Computed values

r²SCAN predicts that RhPdZnIn (space group F-43m) has a volume of 15 Å^3/atom.

r²SCAN gives the cerium nickel silicide CeNiSi (space group I4<sub>1</sub>md) a reflectivity for light of wavelength 450 nm of 47 %, a reflectivity for light of wavelength 550 nm of 57 %, a reflectivity for light of wavelength 633 nm of 60 % and a reflectivity for light of wavelength 650 nm of 59 %.